Simulation summary

| Crystal | System | Functional | Remark | net charge on Si from ground-state IAO population analysis [e] |
|---|---|---|---|---|
| SiO₂/Si(001) (model 3) | Si atom (bonded to 2 O at 1.64 to 1.65 Å and 2 Si at 2.32 to 2.35 Å; 0.6 Å from the defect's centre; 0.9 Å into the Si from the interface) at a regular Si-Si bond with added F (charge 0; spin moment 1 μB; 0.5 Å into the Si from the interface) in a stack | HSE06 hybrid DFT | one small model of the interface; the passivant doesn't stay bonded at the defect; the named bond stays whole, and another breaks | 1.04 |
| HfO₂/N-incorporated SiO₂ on (001) silicon | Si atom (bonded to 2 O at 1.62 to 1.68 Å and 2 N at 1.67 to 1.72 Å; 1.5 Å into the amorphous SiO2 from the SiO2/HfO2 interface nearest the channel's upper face) in a stack | HSE06 hybrid DFT | one small model of the interface | 1.61 |